Simulation summary

At the HSE06 hybrid DFT level, interstitial H near the interface of pseudomorphic Si on Si0.75Ge0.25(001) (4.1-Å depth in Si0.75Ge0.25 relative to interface 1, 2 Si first neighbours at q = +1 versus 1 at q = -1) (remark: one site in one model; a metastable level; this method missed its lab check; includes rebonding) shows a defect transition level above the valence band of Si0.75Ge0.25 for charge -1 → 0, without lattice relaxation after the transition of 0.10 eV, an energy gained by relaxing the defect in charge state 0 from the geometry of charge state -1 of 0.24 eV and a mass-weighted displacement ΔQ between charge states 0 and -1 of 6.3 amu^½ Å.

At the HSE06 on r2SCAN geometries level, a Ga atom (bonded to 4 O; to 5 O without the defect; 2.88 Å from the defect) at interstitial H (charge +1; as a hydroxyl; nearest metals Zn at 2.5 Å, In at 2.6 Å, Zn at 2.7 Å, Ga at 2.9 Å and Zn at 2.9 Å) in a-InGaZnO (In:Ga:Zn = 2:1:1) (remark: such values missed their lab check; a learned potential made the glass; includes a lasting rearrangement of the glass) shows a ⁷¹Ga quadrupole coupling C_Q (eQV_zz/h) of -31.6 MHz.

At the RPBE//rev-vdW-DF2 level, the reaction AlH(CH3)2* → AlH(CH3)* + CH3* on Al-terminated RuAl(100) precovered with 1.9 dmbd per nm² (1.61 nm² cell, dmbd: 2,3-dimethylbutadiene) (remark: the clean surface's cell may differ in width) shows a ΔΔE_TS (covered − clean, each vs. gas phase) of 0.78 eV.

At the r2SCAN with semicore states level, a Ga atom (bonded to 4 O at 1.82 to 1.90 Å) in amorphous In-Ga oxide (In:Ga = 1:2) (defect-free, quenched sample 3) (remark: such values missed their lab check; a learned potential made the glass) shows a ⁷¹Ga quadrupole coupling C_Q (eQV_zz/h) of 12.1 MHz.